DFT results

* K<sub>2</sub>Li<sub>2</sub>SnTe<sub>4</sub> [Fmm2], +1.2% biaxial strain in the (001) plane: HISS computed direct gap E<sub>g</sub>,dir 2.269 eV
* rock-salt LaO: LAK computed band gap 0.00 eV [measured: band gap 0 eV (NaCl type, metallic, no gap)]
* Pd<sub>2</sub>AgAl [P4/mmm]: GGA-PBEsol θ<sub>D</sub> from the mean sound velocity 327.7 K
* PF<sub>5</sub> [P6<sub>3</sub>/mmc]: HSE06+D3 computed direct gap E<sub>g</sub>,dir 10.02 eV
* Hg<sub>3</sub>Zn<sub>3</sub>Se<sub>3</sub>STe<sub>2</sub> [Cm]: r2SCAN+D3(BJ) enthalpy of formation -0.44 eV per atom
* CdSnSiO<sub>5</sub> [C2/c], -2.4% uniaxial strain along [001]: HSEsol computed band gap 4.14 eV
* TiNbVW [F-43m], -0.75% biaxial strain in the (001) plane: HSE frequency of the lowest Γ-point optical mode (negative values denote imaginary frequencies) 141.8 cm^-1
* Pd<sub>3</sub>Cd [Pm-3m]: HISS frequency of the lowest Γ-point optical mode (negative values denote imaginary frequencies) 128.9 cm^-1